When the orthorhombic YNiO₃ perovskite (001) surface (7.7 Å film) is calculated with r²SCAN+rVV10, the magnetic moment is 0.20 μB/atom.
We ran B1WC on neutral antisite Sc on the In sublattice (ScIn) (site 1 of 2) in ScIn₂AlN₄ (space group No. 10) (32-atom cell) and found that its calculated widest gap near the Fermi level is 2.427 eV and its calculated gap between filled and empty levels is 2.427 eV.
We ran MACE-MPA-0 (machine-learned potential) on a neutral Ta vacancy in HfZrTa4 (space group F-43m) (24-atom cell, from the pure elements) and found that its formation energy is 1.98 eV.
We ran PET-OMat-S (machine-learned potential) on LaPt₄Ni (space group No. 191) and found that its elastic constant C44 is 73.07 GPa, its Poisson's ratio (Hill average) is 0.310, its longitudinal speed of sound in a polycrystal is 4.206 km/s, its transverse speed of sound in a polycrystal is 2.209 km/s and its elastic Debye temperature is 280.5 K.